First-principles data

Task: estimate the r2SCAN result for tetragonal Er2FeGa8 in #123.
Answer: electrons per atom (filled shells, Ga 4p) 2.0 and band centre from the Fermi level (filled shells, Ga 4p) -3.60 eV

Q: What does r2SCAN give for monoclinic AgTeF5 in #15?
A: The electrons per atom (filled shells, Ag 4d) is 9.9, the band centre from the valence band top (filled shells, Ag 4d) is -1.27 eV, the electrons per atom (filled shells, Te 5s) is 1.8, the band centre from the valence band top (filled shells, Te 5s) is -9.04 eV, the electrons per atom (filled shells, Te 5p) is 1.3 and the band centre from the valence band top (filled shells, Te 5p) is -6.94 eV.

Task: estimate the r2SCAN result for orthorhombic RhGaGe in #46.
Answer: electrons per atom (filled shells, Ge 4s) 1.4, band centre from the Fermi level (filled shells, Ge 4s) -8.37 eV, electrons per atom (filled shells, Ge 4p) 2.5 and band centre from the Fermi level (filled shells, Ge 4p) -3.82 eV

Q: What does r2SCAN give for rhombohedral Sc2Mg2Au3 in #166?
A: The electrons per atom (filled shells, Sc 3d) is 1.9, the band centre from the Fermi level (filled shells, Sc 3d) is -2.04 eV, the electrons per atom (filled shells, Au 5d) is 9.7 and the band centre from the Fermi level (filled shells, Au 5d) is -5.16 eV.

Task: estimate the r2SCAN result for monoclinic CaCuGa in #12.
Answer: electrons per atom (filled shells, Cu 3d) 9.8, band centre from the Fermi level (filled shells, Cu 3d) -3.00 eV, electrons per atom (filled shells, Ga 4s) 1.4, band centre from the Fermi level (filled shells, Ga 4s) -6.19 eV, electrons per atom (filled shells, Ga 4p) 2.9 and band centre from the Fermi level (filled shells, Ga 4p) -2.22 eV

Q: What does r2SCAN give for hexagonal Mg10Zn3In3 in #189?
A: The electrons per atom (filled shells, Zn 3d) is 10, the band centre from the Fermi level (filled shells, Zn 3d) is -7.53 eV, the electrons per atom (filled shells, In 5s) is 1.7, the band centre from the Fermi level (filled shells, In 5s) is -5.93 eV, the electrons per atom (filled shells, In 5p) is 3.8 and the band centre from the Fermi level (filled shells, In 5p) is -2.64 eV.

Task: estimate the r2SCAN+rVV10 result for trigonal MnTi4S8 in #164.
Answer: electrons per atom (filled shells, Mn 3d) 5.5, band centre from the Fermi level (filled shells, Mn 3d) -3.57 eV, electrons per atom (filled shells, Ti 3d) 2.7, band centre from the Fermi level (filled shells, Ti 3d) -3.45 eV, electrons per atom (filled shells, S 3p) 4.6 and band centre from the Fermi level (filled shells, S 3p) -3.78 eV

Q: What does r2SCAN+rVV10 give for tetragonal BaPtSb in #109?
A: The electrons per atom (filled shells, Ba 5p) is 6.0, the band centre from the Fermi level (filled shells, Ba 5p) is -13.24 eV, the electrons per atom (filled shells, Pt 5d) is 9.3, the band centre from the Fermi level (filled shells, Pt 5d) is -2.83 eV, the electrons per atom (filled shells, Sb 5s) is 1.7 and the band centre from the Fermi level (filled shells, Sb 5s) is -9.40 eV.

Task: estimate the r2SCAN+rVV10 result for monoclinic PbTcO4Br in #12.
Answer: electrons per atom (filled shells, Pb 6s) 1.9, band centre from the valence band top (filled shells, Pb 6s) -5.68 eV, electrons per atom (filled shells, Pb 6p) 0.9, band centre from the valence band top (filled shells, Pb 6p) -3.02 eV, electrons per atom (filled shells, Tc 4d) 4.2 and band centre from the valence band top (filled shells, Tc 4d) -5.63 eV

Q: What does r2SCAN+rVV10 give for monoclinic C3H14N2O11S2U in #13?
A: The electrons per atom (filled shells, U 5f) is 2.6, the band centre from the valence band top (filled shells, U 5f) is -1.64 eV, the electrons per atom (filled shells, C 2p) is 3.0, the band centre from the valence band top (filled shells, C 2p) is -4.33 eV, the electrons per atom (filled shells, O 2p) is 4.8 and the band centre from the valence band top (filled shells, O 2p) is -2.64 eV.

Task: estimate the r2SCAN result for triclinic CoNi7Si8 in #2.
Answer: electrons per atom (filled shells, Co 3d) 8.1, band centre from the Fermi level (filled shells, Co 3d) -2.31 eV, electrons per atom (filled shells, Ni 3d) 8.9, band centre from the Fermi level (filled shells, Ni 3d) -3.03 eV, electrons per atom (filled shells, Si 3p) 2.9 and band centre from the Fermi level (filled shells, Si 3p) -4.70 eV

Task: estimate the r2SCAN+U result for monoclinic MnGa2MoO6 in #15.
Answer: electrons per atom (filled shells, Mo 4d) 3.7, band centre from the valence band top (filled shells, Mo 4d) -3.83 eV, electrons per atom (filled shells, O 2p) 5.0 and band centre from the valence band top (filled shells, O 2p) -4.04 eV

Q: What does r2SCAN+U give for CoUO4 in Imma?
A: The electrons per atom (filled shells, O 2p) is 4.6 and the band centre from the valence band top (filled shells, O 2p) is -3.02 eV.

Task: estimate the r2SCAN result for monoclinic LaY2ScSe4 in #10.
Answer: electrons per atom (filled shells, Se 4p) 4.6 and band centre from the Fermi level (filled shells, Se 4p) -5.03 eV

Task: estimate the r2SCAN result for rhombohedral Pt2ZnGa4 in #166.
Answer: electrons per atom (filled shells, Pt 5d) 9.0, band centre from the Fermi level (filled shells, Pt 5d) -4.04 eV, electrons per atom (filled shells, Zn 3d) 9.9, band centre from the Fermi level (filled shells, Zn 3d) -7.55 eV, electrons per atom (filled shells, Ga 4s) 1.2 and band centre from the Fermi level (filled shells, Ga 4s) -6.48 eV

Task: estimate the r2SCAN result for Y2SnGe2 in P4/mbm.
Answer: electrons per atom (filled shells, Y 4d) 2.1, band centre from the Fermi level (filled shells, Y 4d) -2.75 eV, electrons per atom (filled shells, Sn 5s) 1.5, band centre from the Fermi level (filled shells, Sn 5s) -7.08 eV, electrons per atom (filled shells, Sn 5p) 2.5 and band centre from the Fermi level (filled shells, Sn 5p) -3.37 eV

Q: What does r2SCAN give for rhombohedral Sc4Hf3NbN8 in #166?
A: The electrons per atom (filled shells, Sc 3d) is 1.5, the band centre from the Fermi level (filled shells, Sc 3d) is -4.17 eV, the electrons per atom (filled shells, Hf 5d) is 2.2, the band centre from the Fermi level (filled shells, Hf 5d) is -4.84 eV, the electrons per atom (filled shells, Nb 4d) is 3.4 and the band centre from the Fermi level (filled shells, Nb 4d) is -3.82 eV.

Q: What does r2SCAN give for triclinic Li2PaMoO6 in #2?
A: The electrons per atom (filled shells, O 2p) is 4.8 and the band centre from the valence band top (filled shells, O 2p) is -4.42 eV.

Task: estimate the r2SCAN result for orthorhombic YFeGe3 in #63.
Answer: electrons per atom (filled shells, Ge 4p) 2.8 and band centre from the Fermi level (filled shells, Ge 4p) -3.96 eV

Task: estimate the r2SCAN result for tetragonal gadolinium niobate.
Answer: electrons per atom (filled shells, Gd 5d) 1.1, band centre from the valence band top (filled shells, Gd 5d) -2.80 eV, electrons per atom (filled shells, Gd 4f) 7.1, band centre from the valence band top (filled shells, Gd 4f) -2.01 eV, electrons per atom (filled shells, Nb 4d) 2.6 and band centre from the valence band top (filled shells, Nb 4d) -3.28 eV

Q: What does r2SCAN give for orthorhombic PtAg5Zn6 in #71?
A: The electrons per atom (filled shells, Pt 5d) is 9.4, the band centre from the Fermi level (filled shells, Pt 5d) is -3.47 eV, the electrons per atom (filled shells, Ag 4d) is 9.9, the band centre from the Fermi level (filled shells, Ag 4d) is -5.39 eV, the electrons per atom (filled shells, Zn 3d) is 10 and the band centre from the Fermi level (filled shells, Zn 3d) is -7.77 eV.

Q: What does r2SCAN+rVV10 give for cubic Rb2PaUS6 in #225?
A: The electrons per atom (filled shells, U 5f) is 2.9, the band centre from the valence band top (filled shells, U 5f) is -1.06 eV, the electrons per atom (filled shells, S 3p) is 4.5 and the band centre from the valence band top (filled shells, S 3p) is -2.01 eV.

Q: What does r2SCAN+rVV10 give for Li2PbCdBr6 in R3?
A: The electrons per atom (filled shells, Pb 6s) is 2.0, the band centre from the valence band top (filled shells, Pb 6s) is -6.30 eV, the electrons per atom (filled shells, Pb 6p) is 1.4, the electrons per atom (filled shells, Cd 4d) is 10, the band centre from the valence band top (filled shells, Cd 4d) is -7.43 eV and the electrons per atom (filled shells, Br 4p) is 5.6.

Task: estimate the r2SCAN result for trigonal Ca2AgAu6 in #164.
Answer: electrons per atom (filled shells, Ag 4d) 9.9, band centre from the Fermi level (filled shells, Ag 4d) -4.96 eV, electrons per atom (filled shells, Au 5d) 9.8 and band centre from the Fermi level (filled shells, Au 5d) -4.54 eV